First-principles data

crystal  system  theory  remark  result
dissociation of adsorbed CH$_3$N(CH$_2$)CCH$_2$ into CH$_2$CN(CH$_2$)CH$_2$* and H* on Si-terminated NiSi$_2$(111)  -  optB88-vdW//rev-vdW-DF2  not checked against measurements  surface reaction energy ΔE, each adsorbate in its own cell 0.09 eV
gaseous ZrCl⁻  triplet, anion of: zirconium monochloride  PBE0-D3(BJ)//ωB97X-D3(BJ)  the singlet is spin-contaminated, so the true gap is probably about twice this  ΔE(triplet → singlet) excluding zero-point energy 0.28 eV